Computed values

crystal & symmetry & method & lowest optical phonon at the zone centre (negative if imaginary) [cm⁻¹] \\
\hline
IrNiCu2 & P4mm & SevenNet-l3i5 (machine-learned potential) & 83.46 \\
Pd2Ag2Al & I4/mmm & PBEsol & 86.01 \\
tetragonal CuAuPt$_4$ & P4/mmm & EAM (force field) & 44.86 \\
Sc6Au5Ga & Cmmm & MACE-MPA-0 (machine-learned potential) & 26.02 \\
tetragonal NiCuSrP$_2$ & I-4m2 & PBEsol & 97.54 \\
AgMnSe2 & P-3m1 & PBEsol & 70.15 \\
TaW2Mo4 & Cm & PET-OMAD-S (machine-learned potential) & 108.9 \\
tetragonal BiSc$_2$O & P4/nmm & PBEsol & 52.61 \\
tetragonal ScBaAs & P4/nmm & PET-MAD-S 1.6 (machine-learned potential) & 51.17 \\
tetragonal RuHf$_2$Ge$_2$ & P4/mbm & PBEsol & -52.76 \\
hexagonal Zn$_3$Au$_3$Ca & P6$_3$/m & PET-OMat-S (machine-learned potential) & 25.80 \\
hexagonal Cu$_3$Co & P-6m2 & EAM (force field) & 72.21 \\
cubic AgPdSrBa & F-43m & PBEsol & 48.13 \\
tetragonal W$_4$V$_5$Ta & P4/mmm & PET-MAD-S 1.6 (machine-learned potential) & 48.51 \\
tetragonal AgZrHfMg & P4mm & MACE-MPA-0 (machine-learned potential) & 94.88 \\
monoclinic Ga$_2$In$_2$N$_3$As & Cm & r²SCAN & 51.97 \\